Relaxed structures from a DFT study of N on O's site next to Si on Al's site in LaAlO3 (R-3c)

They can include metastable forms and reference structures, such as a clean host or a free molecule. Learned potentials proposed many of the starting structures, and made any amorphous part.

A periodic cell (Al31La32NO95Si, charge +4), relaxed in HSE06:
160
Lattice="0 0 -13.0697 0 -12.3752 4.3566 -10.7172 6.1876 4.3566" pbc="T T T"
Al -2.674 -1.547 -10.89
La -0.196 -0.115 -9.905
O -2.762 0.032 -9.852
La -2.636 -4.644 -9.769
O -0.097 -4.617 -9.841
O -3.937 -2.38 -9.753
O -1.29 -2.238 -9.807
La -5.354 0.032 -9.784
O -1.231 -7.045 -9.728
O -6.588 2.223 -9.747
Al -5.356 -3.087 -8.699
O -4.092 0.842 -7.69
La -5.333 3.063 -7.659
O -9.465 5.193 -7.658
O -1.475 -8.687 -7.64
La -5.343 -6.196 -7.605
O -2.547 -6.221 -7.557
La -0.002 -6.188 -7.631
O -4.093 -4.032 -7.648
O -1.4 -3.753 -7.645
La -2.725 -1.568 -7.611
La -8.046 -1.539 -7.604
O -6.787 0.569 -7.637
O -1.358 0.629 -7.628
O -7.871 2.993 -7.574
O -5.212 -1.608 -7.528
Al -0.084 -9.272 -6.59
Al -8.061 4.507 -6.625
Al -8.04 -4.642 -6.516
Al -2.68 -4.634 -6.527
Al -5.355 -0.004 -6.528
Al -0.112 -0.083 -6.441
O -3.916 -9.9 -5.462
O -5.493 -7.699 -5.468
La -2.699 -7.713 -5.467
O -0.124 -7.698 -5.526
O -8.145 -3.068 -5.478
O -2.819 -3.042 -5.512
O -9.275 -0.636 -5.458
La -8.04 1.499 -5.458
O -5.493 1.628 -5.541
O -1.223 -10.127 -5.373
O -9.29 -5.499 -5.395
O -3.944 -5.485 -5.382
O -6.623 -5.272 -5.432
O -1.261 -5.253 -5.42
La -5.353 -3.093 -5.445
La -0.007 -3.147 -5.419
O -6.591 -0.856 -5.351
O -3.913 -0.574 -5.436
O -9.286 3.792 -5.421
O -1.246 -0.883 -5.341
Al -2.666 -10.826 -4.365
Al -10.708 3.09 -4.365
Al -5.375 -6.181 -4.34
Al -8.043 -1.558 -4.34
Al -2.695 -1.556 -4.345
La -8.055 -4.629 -3.379
La -0.119 -9.196 -3.262
O -4.118 -7.109 -3.257
O -1.415 -6.923 -3.329
La -2.678 -4.648 -3.275
O -1.457 -2.52 -3.262
O -9.496 -2.259 -3.318
O -4.138 -2.231 -3.348
La -5.345 0.009 -3.275
O -9.45 2.209 -3.263
O -4.099 2.157 -3.305
O -6.78 2.375 -3.332
La -8.045 4.483 -3.251
O -10.54 4.714 -3.282
O -2.587 -9.326 -3.207
O -6.844 -6.837 -3.241
O -10.605 -4.7 -3.204
O -5.273 -4.681 -3.17
O -6.823 -2.499 -3.188
O -2.564 -0.064 -3.189
O -7.95 -0.041 -3.207
La -0.019 -0.005 -3.212
Al -2.68 -7.737 -2.183
Al -5.315 -3.07 -2.186
Al -0.003 -3.098 -2.186
Al -8.038 1.548 -2.18
Al -2.68 1.542 -2.195
O -2.772 -6.155 -1.151
O -0.132 -1.492 -1.181
O -8.134 3.139 -1.154
La -2.713 -10.805 -1.082
O -1.244 -8.38 -1.116
La -5.241 -6.259 -1.137
O -8.521 -5.875 -1.142
O -9.25 -3.655 -1.137
O -3.9 -3.698 -1.113
O -5.459 -1.518 -1.126
La -2.661 -1.534 -1.116
La -7.997 -1.4 -1.114
O -6.631 0.9 -1.093
O -3.95 -8.556 -1.037
O -6.676 -8.252 -1.047
O -1.225 -3.957 -1.007
O -9.298 0.713 -1.039
O -3.939 0.712 -1.043
O -6.543 -3.982 -0.889
N -9.086 -4.822 -0.344
Al -5.367 -9.271 -0.001
Al -2.684 -4.647 -0.006
Al -10.714 -0.01 -0.004
Al -5.357 0.013 -0.003
Al 0 -0.009 -0.008
Si -7.538 -4.418 0.282
O -1.412 -10.033 0.964
O -4.178 -5.326 0.994
O -6.777 -0.714 1.039
O -1.425 -0.721 1.031
O -9.5 3.975 0.976
La -2.665 -7.747 1.101
O -6.933 -5.633 1.123
O -1.46 -5.566 1.115
O -2.61 -3.133 1.145
La -0.022 -3.143 1.057
O -9.439 -0.985 1.055
O -4.073 -0.873 1.098
O -5.256 1.521 1.127
La -2.72 1.543 1.055
La -8.029 1.563 1.104
O -6.814 3.719 1.109
O -5.254 -7.768 1.158
O -7.848 -3.182 1.246
La -5.136 -2.981 1.188
O -10.586 1.487 1.155
Al -5.318 -6.201 2.219
Al -0.005 -6.197 2.181
Al -8.02 -1.5 2.224
Al -5.366 3.097 2.176
O -9.233 -6.742 3.124
O -10.691 -4.592 3.056
O -2.792 -9.229 3.17
O -5.494 -4.579 3.182
O -8.174 0.074 3.186
La -8.037 4.639 3.236
O -1.252 -11.437 3.266
La -5.35 -9.284 3.274
La -0.013 -9.269 3.254
O -6.57 -7.036 3.348
O -3.894 -6.777 3.263
O -9.262 -2.375 3.338
O -6.599 -2.119 3.311
La -10.716 0.007 3.275
O -9.272 2.514 3.258
La -8.018 -4.625 3.458
Al -8.028 -7.727 4.337
Al -2.68 -7.728 4.348
Al -10.7 -3.089 4.335
Al -8.033 1.535 4.343
O -4.133 -8.409 5.376
O -9.466 -4.022 5.445
O -6.782 -3.792 5.414
O -9.483 0.847 5.376
O -7.943 -6.212 5.48
O -10.633 -1.595 5.498

A periodic cell (Al31La32NO95Si, charge +1, net moment 1 μB), relaxed in HSE06:
160
Lattice="0 0 -13.0697 0 -12.3752 4.3566 -10.7172 6.1876 4.3566" pbc="T T T"
Al -0.004 -6.185 -10.886
Al -2.676 -1.544 -10.892
O -1.246 -7.098 -9.779
La -2.673 -4.639 -9.798
O -0.16 -4.625 -9.816
O -3.926 -2.468 -9.797
O -1.246 -2.166 -9.809
O -2.84 0.008 -9.81
La -0.019 -0.013 -9.806
O -6.598 2.178 -9.794
Al -2.68 -7.731 -8.711
Al -0.002 -3.094 -8.711
O -1.431 -8.668 -7.618
O -2.511 -6.193 -7.614
La -0.002 -6.186 -7.624
O -4.121 -4.024 -7.622
O -1.438 -3.727 -7.641
La -2.686 -1.551 -7.624
La -8.046 -1.539 -7.618
O -5.202 -1.549 -7.634
O -6.795 0.622 -7.618
O -1.421 0.616 -7.62
O -4.112 0.919 -7.639
O -7.872 3.089 -7.615
La -5.356 3.088 -7.63
O -9.465 5.269 -7.596
Al -5.354 -9.275 -6.538
Al -0.007 -9.277 -6.534
Al -2.68 -4.643 -6.536
Al -5.361 0.002 -6.54
Al -0.004 -0.014 -6.537
Al -8.032 4.636 -6.541
O -3.914 -9.894 -5.454
O -5.531 -7.727 -5.45
O -0.152 -7.744 -5.45
O -6.601 -5.251 -5.452
O -8.209 -3.086 -5.451
La -5.353 -3.089 -5.454
O -2.845 -3.089 -5.455
O -3.924 -0.618 -5.458
O -5.527 1.557 -5.454
O -1.221 -10.199 -5.419
La -2.676 -7.73 -5.447
O -9.277 -5.561 -5.424
O -3.922 -5.561 -5.433
O -1.241 -5.265 -5.449
La -0.004 -3.098 -5.442
O -6.601 -0.921 -5.432
O -1.244 -0.911 -5.424
O -9.286 -0.617 -5.439
La -8.039 1.549 -5.447
La -2.68 1.548 -5.445
O -9.274 3.752 -5.418
Al -2.676 -10.828 -4.356
Al -5.357 -6.185 -4.359
Al -8.034 -1.547 -4.355
Al -2.679 -1.546 -4.357
Al -10.711 -6.183 -4.348
O -2.515 -9.292 -3.253
O -4.113 -7.117 -3.262
O -6.798 -6.804 -3.271
O -1.427 -6.826 -3.281
La -8.028 -4.637 -3.292
O -5.187 -4.642 -3.26
La -2.673 -4.645 -3.272
O -6.787 -2.48 -3.255
O -1.432 -2.481 -3.261
O -9.456 -2.188 -3.252
O -4.112 -2.168 -3.278
O -7.863 -0.004 -3.26
La -5.351 0.009 -3.277
O -2.514 -0.004 -3.257
La -0.006 -0.005 -3.26
O -9.471 2.164 -3.266
O -4.119 2.18 -3.257
O -6.796 2.474 -3.284
La -8.051 4.625 -3.257
La -0.02 -9.289 -3.248
O -10.527 -4.644 -3.23
O -10.56 4.624 -3.247
Al -2.677 -7.736 -2.178
Al -5.354 -3.095 -2.189
Al -8.036 1.553 -2.182
O -0.137 -10.811 -1.132
O -3.927 -8.647 -1.073
O -1.246 -8.352 -1.091
O -6.612 -8.337 -1.097
La -5.335 -6.201 -1.106
O -2.842 -6.179 -1.1
La 0 -6.187 -1.082
O -8.196 -6.109 -1.057
O -6.654 -4.087 -1.078
O -1.247 -4.009 -1.074
O -3.943 -3.714 -1.092
O -5.537 -1.563 -1.082
La -8.015 -1.504 -1.112
La -2.67 -1.544 -1.095
O -0.163 -1.537 -1.093
O -9.28 0.631 -1.075
O -3.923 0.62 -1.082
O -6.6 0.929 -1.103
O -8.207 3.106 -1.103
O -9.209 -3.737 -1.018
Al -5.365 -9.272 -0.003
Al -0.002 -9.275 0.006
Si -8.036 -4.666 -0.018
Al -2.681 -4.642 -0.002
Al -10.71 -0.01 0
Al -5.356 0.008 0
O -6.863 -5.501 1.05
O -9.434 -5.306 0.994
N -7.911 -3.173 1.037
O -1.438 -9.919 1.064
O -5.218 -7.708 1.082
La -2.681 -7.737 1.091
O -1.444 -5.57 1.099
O -4.133 -5.263 1.069
La -5.316 -3.073 1.074
O -2.52 -3.096 1.092
La -0.001 -3.095 1.086
O -9.457 -0.96 1.086
O -4.108 -0.92 1.093
O -6.788 -0.601 1.083
O -1.43 -0.625 1.077
O -10.541 1.527 1.106
La -2.684 1.547 1.085
La -8.034 1.557 1.091
O -5.18 1.554 1.087
O -6.787 3.721 1.083
O -9.473 4.013 1.072
Al -2.68 -10.826 2.179
Al -5.354 -6.178 2.183
Al -8.039 -1.529 2.189
Al -10.714 3.091 2.18
O -5.539 -4.64 3.248
O -6.608 -2.186 3.222
O -1.239 -11.435 3.271
La -5.358 -9.274 3.267
O -2.846 -9.273 3.259
La -0.002 -9.274 3.267
O -6.619 -7.089 3.252
O -9.286 -6.796 3.254
O -3.927 -6.804 3.258
La -8.063 -4.634 3.301
O -9.284 -2.435 3.319
O -8.203 0.015 3.259
La -5.358 0.004 3.264
O -9.281 2.483 3.265
Al -5.365 -3.098 4.344
Al -8.041 -7.729 4.351
Al -8.037 1.55 4.356
O -4.112 -8.352 5.434
La -5.36 -6.187 5.446
O -6.805 -3.715 5.423
O -9.476 0.915 5.431
O -7.872 -6.191 5.452
O -9.482 -4.032 5.456
O -10.564 -1.557 5.475
Al -8.04 -4.639 6.536
La -8.036 -7.734 7.62

A periodic cell (Al31La32NO95Si), relaxed in HSE06:
160
Lattice="0 0 -13.0697 0 -12.3752 4.3566 -10.7172 6.1876 4.3566" pbc="T T T"
La -0.006 -3.08 -11.977
O -1.427 -0.607 -11.972
La -2.679 -4.639 -9.801
O -0.17 -4.645 -9.815
O -1.25 -2.168 -9.805
La -5.378 0.015 -9.76
O -2.864 -0.006 -9.79
Al -2.676 -7.734 -8.71
Al -5.359 -3.092 -8.71
Si -8.02 1.531 -8.697
Al -2.677 1.544 -8.709
N -6.826 0.69 -7.669
O -7.915 3.079 -7.709
O -1.425 -8.656 -7.623
O -4.099 -8.349 -7.605
O -2.493 -6.182 -7.634
O -4.103 -4.026 -7.627
O -6.781 -3.707 -7.612
O -1.425 -3.708 -7.625
O -5.161 -1.555 -7.622
La -8.013 -1.512 -7.618
La -2.682 -1.539 -7.619
O -1.405 0.629 -7.633
O -4.059 0.924 -7.586
La -5.377 3.047 -7.616
O -9.468 5.278 -7.614
Al -5.381 0.012 -6.551
Al -0.003 -9.277 -6.537
Al -2.678 -4.644 -6.537
Al -8.05 4.646 -6.536
O -1.269 -10.214 -5.466
O -3.933 -5.584 -5.455
La -0.003 -3.094 -5.454
O -1.254 -0.931 -5.457
O -9.282 -0.612 -5.466
La -8.005 1.533 -5.476
O -9.285 3.701 -5.467
La -0.003 -12.372 -5.442
O -3.976 -9.92 -5.424
O -5.551 -7.751 -5.437
La -2.685 -7.741 -5.439
O -0.185 -7.744 -5.43
O -6.613 -5.269 -5.444
O -1.249 -5.263 -5.447
O -8.223 -3.103 -5.429
La -5.357 -3.09 -5.447
O -2.858 -3.106 -5.436
O -6.601 -0.945 -5.435
O -3.933 -0.636 -5.442
O -5.503 1.528 -5.397
La -2.687 1.538 -5.445
Al -10.716 -6.185 -4.354
Al -5.361 -6.199 -4.355
Al -0.001 -6.187 -4.356
Al -8.036 -1.545 -4.356
Al -2.682 -1.547 -4.357
Al -10.709 3.092 -4.363
Al -5.354 3.091 -4.354
O -2.49 -9.27 -3.284
La 0 -9.281 -3.264
O -4.108 -7.11 -3.266
O -6.797 -6.816 -3.264
O -1.429 -6.793 -3.258
O -10.533 -4.627 -3.281
La -8.037 -4.64 -3.27
O -5.182 -4.642 -3.272
La -2.687 -4.64 -3.271
O -6.791 -2.474 -3.257
O -1.423 -2.464 -3.266
O -4.105 -2.164 -3.254
O -9.468 -2.147 -3.261
La -10.714 0.007 -3.269
O -7.854 0.009 -3.278
La -5.353 0.001 -3.273
O -2.501 0.01 -3.275
O -9.474 2.174 -3.257
O -6.784 2.491 -3.254
O -10.526 4.648 -3.28
La -8.036 4.64 -3.268
O -4.101 2.187 -3.248
Al -2.686 -7.737 -2.181
Al -5.362 -3.096 -2.174
Al -0.005 -3.098 -2.179
Al -8.039 1.549 -2.184
O -0.177 -10.828 -1.081
O -3.932 -8.673 -1.099
O -6.618 -8.393 -1.125
O -1.255 -8.358 -1.09
O -8.214 -6.2 -1.073
La -5.361 -6.196 -1.095
O -2.864 -6.194 -1.078
La -0.016 -6.19 -1.094
O -6.611 -4.033 -1.094
O -1.247 -4.029 -1.098
O -9.294 -3.72 -1.09
O -3.93 -3.716 -1.088
O -5.546 -1.553 -1.075
O -0.166 -1.573 -1.067
La -8.038 -1.547 -1.093
La -2.684 -1.544 -1.085
O -9.291 0.608 -1.097
O -3.933 0.619 -1.086
O -6.612 0.927 -1.086
O -8.227 3.089 -1.078
La -5.357 3.093 -1.092
Al -8.034 -4.641 0.003
Al -2.68 -4.639 0.002
Al -5.362 0.001 0.01
La 0 -12.372 1.088
O -1.422 -9.886 1.105
O -5.184 -7.719 1.062
La -2.68 -7.736 1.088
O -6.784 -5.561 1.091
O -1.42 -5.561 1.086
O -9.455 -5.25 1.104
O -4.102 -5.249 1.102
O -7.853 -3.084 1.082
La -5.355 -3.088 1.092
O -2.496 -3.086 1.08
O -9.464 -0.918 1.097
O -4.101 -0.927 1.079
O -6.793 -0.606 1.107
La -2.686 1.547 1.093
O -10.531 1.558 1.087
La -8.04 1.553 1.076
O -5.193 1.556 1.099
O -6.775 3.725 1.079
O -9.45 4.016 1.123
Al -2.678 -10.824 2.184
Al -10.712 -6.184 2.178
Al -5.362 -6.183 2.175
Al -0.004 -6.19 2.175
Al -8.038 -1.544 2.173
Al -2.686 -1.542 2.181
O -1.251 -11.461 3.264
O -2.857 -9.288 3.286
O -6.614 -7.124 3.251
O -1.251 -7.121 3.259
O -9.296 -6.814 3.277
O -3.936 -6.814 3.266
La -8.042 -4.634 3.273
O -5.549 -4.641 3.275
O -9.288 -2.456 3.261
O -3.935 -2.485 3.257
O -6.622 -2.148 3.277
O -8.244 0.077 3.276
O -6.714 2.176 3.253
O -9.245 2.421 3.312
Al -8.035 -7.733 4.356
Al -10.713 -3.085 4.36
O -7.854 -6.179 5.433
La -5.36 -6.183 5.445
O -9.47 -4.025 5.445
O -10.534 -1.526 5.433
O -9.447 0.972 5.383
Al -5.366 -9.271 6.529
Al -8.038 -4.635 6.534
La -8.04 -7.732 7.619
O -9.294 -5.577 7.613
La -10.715 -3.095 7.622

A periodic cell (Al31La32NO95Si, charge +4), relaxed in DD-r2SCAN (22.6% exact exchange):
160
Lattice="0 0 -13.0462 0 -12.3347 4.3487 -10.6821 6.1673 4.3487" pbc="T T T"
Al -2.667 -1.541 -10.87
La -0.191 -0.124 -9.89
La -2.635 -4.634 -9.755
O -0.071 -4.608 -9.815
O -1.301 -2.255 -9.788
La -5.339 0.032 -9.765
O -2.732 0.023 -9.823
O -1.253 -6.998 -9.725
O -3.941 -2.351 -9.743
O -6.59 2.242 -9.74
Al -5.338 -3.076 -8.683
O -4.053 0.822 -7.659
O -1.444 -8.614 -7.623
La -5.324 -6.174 -7.589
O -2.576 -6.19 -7.558
La -0.006 -6.168 -7.617
O -4.061 -3.976 -7.627
O -1.377 -3.762 -7.624
La -2.717 -1.562 -7.598
La -8.016 -1.529 -7.59
O -6.743 0.612 -7.62
O -1.328 0.667 -7.616
O -7.883 2.998 -7.574
La -5.321 3.058 -7.64
O -9.418 5.216 -7.644
O -5.23 -1.589 -7.531
Al -0.082 -9.243 -6.576
Al -8.041 4.5 -6.611
Al -8.013 -4.626 -6.503
Al -2.672 -4.618 -6.515
Al -5.339 -0.002 -6.516
Al -0.113 -0.077 -6.433
La -2.692 -7.69 -5.452
O -0.085 -7.687 -5.497
O -8.087 -3.063 -5.459
O -2.773 -3.042 -5.487
O -5.447 1.613 -5.512
O -1.24 -10.076 -5.378
O -3.925 -9.904 -5.449
O -5.443 -7.681 -5.448
O -9.28 -5.454 -5.393
O -3.951 -5.444 -5.381
O -6.621 -5.29 -5.423
O -1.274 -5.276 -5.419
La -5.336 -3.082 -5.433
La -0.01 -3.135 -5.413
O -6.594 -0.832 -5.355
O -9.269 -0.669 -5.444
O -3.925 -0.615 -5.428
La -8.017 1.494 -5.446
La -2.706 1.561 -5.428
O -9.279 3.795 -5.423
O -1.267 -0.852 -5.346
Al -2.656 -10.79 -4.356
Al -10.673 3.078 -4.358
Al -5.357 -6.16 -4.332
Al -8.017 -1.552 -4.332
Al -2.686 -1.549 -4.338
La -8.025 -4.614 -3.367
La -0.111 -9.167 -3.253
O -4.085 -7.05 -3.25
O -1.392 -6.912 -3.309
La -2.667 -4.625 -3.268
O -1.43 -2.467 -3.256
O -9.439 -2.275 -3.295
O -4.1 -2.247 -3.329
La -5.327 0.011 -3.268
O -9.402 2.231 -3.258
O -4.068 2.193 -3.291
O -6.741 2.355 -3.315
O -10.531 4.703 -3.282
O -2.6 -9.284 -3.217
O -6.8 -6.835 -3.226
O -10.601 -4.676 -3.209
O -5.289 -4.656 -3.175
O -6.78 -2.455 -3.184
O -7.952 -0.032 -3.212
O -2.591 -0.05 -3.199
La -0.017 -0.003 -3.212
La -8.013 4.478 -3.245
Al -2.671 -7.711 -2.178
Al -5.298 -3.059 -2.181
Al -0.004 -3.086 -2.184
Al -8.013 1.544 -2.176
Al -2.672 1.538 -2.189
O -0.097 -1.496 -1.167
O -1.263 -8.386 -1.112
O -6.671 -8.258 -1.051
La -5.228 -6.233 -1.132
O -2.742 -6.144 -1.134
O -8.45 -5.888 -1.117
O -9.231 -3.686 -1.136
O -3.912 -3.723 -1.108
O -5.412 -1.519 -1.114
La -2.653 -1.53 -1.113
La -7.982 -1.401 -1.114
O -6.627 0.868 -1.092
O -8.08 3.123 -1.143
O -3.957 -8.514 -1.048
O -1.248 -3.921 -1.022
O -9.287 0.73 -1.047
O -3.947 0.731 -1.049
O -6.547 -3.942 -0.896
N -9.051 -4.843 -0.33
Al -5.35 -9.239 -0.001
Al -2.676 -4.63 -0.006
Al -10.679 -0.008 -0.003
Al -5.341 0.013 -0.003
Al -0.001 -0.009 -0.01
Si -7.521 -4.389 0.278
O -1.386 -10.017 0.978
O -4.142 -5.325 1.009
O -6.734 -0.734 1.047
O -1.405 -0.739 1.034
O -9.446 3.941 0.984
O -5.27 -7.73 1.141
La -2.656 -7.719 1.097
O -6.886 -5.573 1.127
O -1.433 -5.512 1.108
O -2.622 -3.113 1.133
La -0.02 -3.132 1.054
O -9.391 -0.937 1.06
O -4.046 -0.844 1.097
O -10.585 1.495 1.137
O -5.269 1.522 1.117
La -2.707 1.545 1.055
La -8.003 1.56 1.099
O -6.768 3.743 1.104
O -7.866 -3.159 1.225
La -5.126 -2.962 1.183
Al -5.303 -6.181 2.215
Al -0.006 -6.176 2.177
Al -7.995 -1.494 2.22
Al -5.348 3.087 2.173
O -9.222 -6.748 3.119
O -10.632 -4.585 3.07
O -2.749 -9.21 3.183
La -0.013 -9.241 3.247
O -5.442 -4.573 3.192
O -8.111 0.063 3.197
O -9.264 2.464 3.25
La -8.014 4.621 3.232
O -1.267 -11.438 3.257
La -5.332 -9.252 3.268
O -6.573 -6.989 3.33
O -3.907 -6.798 3.256
O -9.257 -2.345 3.318
O -6.599 -2.155 3.3
La -10.68 0.007 3.268
La -7.987 -4.607 3.451
Al -8.001 -7.7 4.329
Al -2.672 -7.703 4.341
Al -10.666 -3.077 4.328
Al -8.006 1.532 4.336
O -4.094 -8.406 5.381
O -9.414 -3.97 5.437
O -6.739 -3.803 5.413
O -9.428 0.822 5.379
O -7.949 -6.186 5.464
O -10.627 -1.581 5.477

A periodic cell (Al31La32NO95Si, charge +1, net moment 1 μB), relaxed in DD-r2SCAN (22.6% exact exchange):
160
Lattice="0 0 -13.0462 0 -12.3347 4.3487 -10.6821 6.1673 4.3487" pbc="T T T"
Al -0.007 -6.168 -10.865
O -1.265 -7.044 -9.761
La -2.669 -4.627 -9.78
O -0.122 -4.614 -9.795
O -3.936 -2.427 -9.778
O -1.264 -2.196 -9.791
O -2.793 0.005 -9.79
La -0.024 -0.017 -9.787
O -6.599 2.202 -9.775
Al -2.673 -7.708 -8.694
Al -0.004 -3.086 -8.694
Al -2.67 1.539 -8.696
O -1.409 -8.607 -7.603
O -2.545 -6.174 -7.601
La -0.005 -6.168 -7.609
O -4.09 -3.978 -7.608
O -1.416 -3.751 -7.625
La -8.021 -1.537 -7.604
O -5.228 -1.547 -7.618
La -2.68 -1.548 -7.609
O -1.4 0.648 -7.604
O -6.755 0.652 -7.602
O -4.081 0.879 -7.624
O -7.888 3.078 -7.601
La -5.34 3.077 -7.614
O -9.416 5.283 -7.583
Al -5.339 -9.247 -6.524
Al -0.007 -9.249 -6.52
Al -2.674 -4.63 -6.524
Al -5.346 -0.001 -6.526
Al -0.006 -0.015 -6.524
Al -8.01 4.619 -6.527
O -1.239 -10.135 -5.409
O -3.923 -9.899 -5.443
O -5.476 -7.705 -5.437
La -2.671 -7.707 -5.436
O -0.114 -7.722 -5.439
O -9.27 -5.511 -5.414
O -3.932 -5.512 -5.423
O -6.602 -5.272 -5.442
O -1.259 -5.284 -5.438
O -8.144 -3.079 -5.439
La -5.339 -3.082 -5.442
O -2.799 -3.082 -5.443
La -0.007 -3.091 -5.431
O -6.602 -0.886 -5.421
O -1.263 -0.877 -5.414
O -9.278 -0.653 -5.429
O -3.934 -0.653 -5.446
La -8.015 1.54 -5.436
O -5.471 1.549 -5.442
La -2.676 1.539 -5.433
O -9.268 3.77 -5.409
Al -10.678 -6.166 -4.339
Al -5.342 -6.167 -4.349
Al -8.011 -1.544 -4.346
Al -2.673 -1.544 -4.348
O -4.082 -7.061 -3.254
O -6.758 -6.816 -3.262
O -1.405 -6.84 -3.273
La -8.006 -4.624 -3.285
O -5.211 -4.628 -3.256
La -2.667 -4.631 -3.265
O -1.41 -2.441 -3.255
O -4.082 -2.197 -3.27
O -7.881 -0.007 -3.253
La -5.336 0.006 -3.269
O -2.548 -0.005 -3.251
La -0.008 -0.006 -3.253
O -9.423 2.19 -3.257
O -6.756 2.428 -3.277
La -8.026 4.606 -3.251
O -2.549 -9.263 -3.247
La -0.027 -9.258 -3.239
O -10.535 -4.631 -3.224
O -6.749 -2.44 -3.247
O -9.408 -2.217 -3.246
O -4.088 2.205 -3.25
O -10.569 4.609 -3.242
Al -2.672 -7.712 -2.172
Al -5.34 -3.088 -2.184
Al 0 -3.088 -2.171
Al -8.012 1.545 -2.176
Al -2.673 1.542 -2.172
O -0.099 -10.78 -1.125
O -3.937 -8.587 -1.07
O -1.266 -8.363 -1.088
O -6.613 -8.345 -1.093
La -5.32 -6.182 -1.102
O -2.797 -6.162 -1.095
La -0.003 -6.17 -1.079
O -8.134 -6.094 -1.052
O -6.652 -4.044 -1.077
O -1.266 -3.965 -1.072
O -3.951 -3.739 -1.09
O -5.485 -1.561 -1.078
La -7.992 -1.501 -1.11
La -2.664 -1.541 -1.091
O -0.126 -1.535 -1.09
O -3.933 0.649 -1.079
O -9.27 0.658 -1.072
O -6.6 0.889 -1.099
O -8.142 3.092 -1.098
O -9.201 -3.762 -1.017
Al -5.35 -9.244 -0.001
Al -0.004 -9.247 0.008
Si -8.013 -4.654 -0.018
Al -2.675 -4.628 -0.001
Al -10.677 -0.013 0.002
Al -5.341 0.006 0.002
Al -8.017 4.627 -0.003
O -6.824 -5.452 1.049
O -9.385 -5.325 0.995
N -7.917 -3.165 1.037
O -1.415 -9.923 1.064
O -5.244 -7.686 1.083
La -2.674 -7.713 1.091
O -1.422 -5.519 1.099
O -4.103 -5.282 1.068
La -5.3 -3.065 1.075
O -2.554 -3.088 1.091
La -0.003 -3.088 1.086
O -9.41 -0.926 1.085
O -4.077 -0.886 1.092
O -1.408 -0.659 1.077
O -6.749 -0.632 1.085
O -10.548 1.52 1.104
La -8.009 1.55 1.091
O -5.205 1.548 1.086
La -2.676 1.541 1.085
O -6.749 3.741 1.084
O -9.425 3.965 1.071
Al -5.34 -6.16 2.18
Al -8.015 -1.524 2.188
Al -2.67 -1.541 2.175
O -6.619 -7.033 3.25
O -9.277 -6.812 3.248
O -5.483 -4.626 3.243
O -6.611 -2.214 3.221
O -1.257 -11.435 3.267
La -5.343 -9.247 3.263
O -2.8 -9.246 3.255
La -0.005 -9.247 3.263
O -3.937 -6.819 3.253
La -8.038 -4.626 3.3
O -9.277 -2.396 3.312
O -8.14 0.012 3.256
La -5.343 0.002 3.26
O -9.273 2.438 3.26
La -8.013 4.623 3.259
Al -5.35 -3.09 4.338
Al -8.014 1.543 4.35
O -4.081 -8.361 5.426
O -7.889 -6.173 5.442
La -5.344 -6.168 5.438
O -9.433 -3.985 5.448
O -6.765 -3.741 5.416
O -9.428 0.876 5.424
O -10.573 -1.553 5.464
Al -8.016 -4.626 6.527
